| formula | symmetry | theory | remark | highest phonon wavenumber at q = 0 (without LO–TO splitting) [cm⁻¹] |
|---|---|---|---|---|
| ScHf4N5 | I4/m | r²SCAN | without LO-TO splitting | 530 |
| La2MgZnSe5 | Cmc21 | r²SCAN | without LO-TO splitting | 261 |
| P2Sr3 | I-42d | r²SCAN+rVV10 | without LO-TO splitting | 281 |
| Ba4CuNb3O12 | Im-3m | r²SCAN | has imaginary modes; without LO-TO splitting | 742 |
| CrFeMgO4 | P4_122 | r²SCAN+U | without LO-TO splitting | 715 |
| BaZnTi2O6 | C2/c | r²SCAN | without LO-TO splitting | 861 |
| BaGeMg3N4 | Cm | r²SCAN | without LO-TO splitting | 739 |
| Ba3Cl2Dy2O5 | I4/mmm | r²SCAN | has imaginary modes; without LO-TO splitting | 692 |